Calculations on Y₃IrAg₂ (Cmmm) with r2SCAN yield a n(Y 4d) per atom summed over filled states of 2.1, a mean energy of the filled yttrium 4d states measured from the Fermi level of -2.27 eV, a n(Ir 5d) per atom summed over filled states of 8.1, a mean energy of the filled iridium 5d states measured from the Fermi level of -2.59 eV, a n(Ag 4d) per atom summed over filled states of 9.7 and a mean energy of the filled silver 4d states measured from the Fermi level of -5.30 eV.
Calculations on Bi4V2O11 (P21) with r2SCAN yield a n(Bi 6s) per atom summed over filled states of 1.7, a centroid of the occupied Bi 6s PDOS (E_VBM = 0) of -7.87 eV, a n(Bi 6p) per atom summed over filled states of 1.3, a centroid of the occupied Bi 6p PDOS (E_VBM = 0) of -3.28 eV, a n(V 3d) per atom summed over filled states of 3.0 and a centroid of the occupied V 3d PDOS (E_VBM = 0) of -3.52 eV.